{"formula": "VMoNi10", "sg": "P-1, no. 2", "xc": "r2SCAN", "mean distance from Mo to its 12 nearest neighbours [Å]": 2.502}